Q: What does optB86b-vdW give for the (100) surface plane of TaNbIn (I4mm, #107) (8.7 Å thick)?
A: The calculated band gap is 0.00 eV.

Q: What does HISS give for NbCrTe5 (P21/m, #11)?
A: The calculated band gap is 0.00 eV.

Task: estimate the DFT (PBEsol) result for Ag3ZrSe4 (Fmm2, #42).
Answer: calculated band gap 0.00 eV

Q: What does r2SCAN meta-GGA give for the (100) surface plane of SrYSe2F (P4/nmm, #129) (8.1 Å thick)?
A: The calculated band gap is 1.20 eV.

Task: estimate the DFT (PBEsol) result for Rh6NiPt (Cmmm, #65) (remark: doubtful: it relaxed to a cell whose proportions differ from the given one's by over 8%).
Answer: calculated band gap 0.00 eV

Task: estimate the HSE06 hybrid DFT result for the (110) surface of Ta4W5Mo (P4/mmm) (9.0 Å film).
Answer: calculated band gap 0.00 eV

Q: What does HSE06+D3(BJ) give for ordered Ba0.5Sr0.5Tl2O2 (P2/m, #10)?
A: The calculated band gap is 2.06 eV.

Task: estimate the HSE06 hybrid DFT result for a (010) film of AcLaS4 (≈8-Å-thick layer with the outermost Ac substituted by Lu, indices in the ordered crystal's lattice basis).
Answer: calculated band gap 2.13 eV

Task: estimate the DFT-LDA result for the (10-10) surface plane of Y6Ga2Al (P-62m, #189) (6.7 Å thick).
Answer: calculated band gap 0.00 eV

Task: estimate the DFT (PBEsol) result for Ga3Al2SbN3As3 (P31m) (remark: doubtful: the cells may differ in a second way, such as a distortion that only some of them made, so their differences needn't come from the stated change).
Answer: calculated band gap 0.00 eV

Task: estimate the PBEsol+DMFT result for the (100) surface plane of Pt2Ni5 (C2/m, #12) (11.9 Å thick).
Answer: calculated band gap 0.00 eV

Task: estimate the LAK result for SnTaO3 (C2) (remark: doubtful: the gap is so narrow that the bands may be crossed or inverted).
Answer: calculated band gap 0.10 eV

In the lab, bulk Cu2FeSnS4 (I-42m) shows a band gap of 1.5 eV.
Q: What does HSE06 hybrid DFT give for the (100) surface plane of stannite Cu2FeSnS4 (8.1 Å thick) (remark: not the ground state; doubtful)?
A: The calculated band gap is 0.43 eV.

Task: estimate the HSE06 hybrid DFT result for Cu2GeTe3 (Cm, #8).
Answer: calculated band gap 0.00 eV

Task: estimate the BEEF-vdW result for Heusler HfPd2Sn.
Answer: calculated band gap 0.00 eV

Task: estimate the HSE06 hybrid DFT result for a (100) film of Co3Ga (about 7 Å thick, with In for the outermost Ga).
Answer: calculated band gap 0.00 eV

Task: estimate the DFT-LDA result for ordered Cd0.5Zn0.5SnSb2 (Ama2, #40).
Answer: calculated band gap 0.00 eV

Task: estimate the HSE06 hybrid DFT result for the (010) surface plane of Ag2Al (Cm, #8) (5.8 Å thick).
Answer: calculated band gap 0.00 eV

Q: What does HSE06 hybrid DFT give for HfTi3Mo2C4N2 (C2)?
A: The calculated band gap is 0.00 eV.

Q: What does HSE06 hybrid DFT give for a (001) film of SrPd4Bi2 (≈11-Å-thick layer, indices in the ordered crystal's lattice basis)?
A: The calculated band gap is 0.00 eV.

Task: estimate the r2SCAN+D3(BJ) result for Ti2VSe6 (C2/m).
Answer: calculated band gap 0.00 eV

Q: What does PBEsol+DMFT give for BaMoSbO6 (P312, #149) (remark: doubtful: the cell's symmetry or starting geometry may have kept it from a lower structure)?
A: The calculated band gap is 0.00 eV.

Q: What does r2SCAN meta-GGA give for a (101) film of Ta2Al (ca. 10 Å thick, outermost aluminum exchanged for gallium)?
A: The calculated band gap is 0.00 eV.

Q: What does HSE06 hybrid DFT give for the (110) surface plane of YScIn2N4 (P4mm, #99) (7.0 Å thick)?
A: The calculated band gap is 1.55 eV.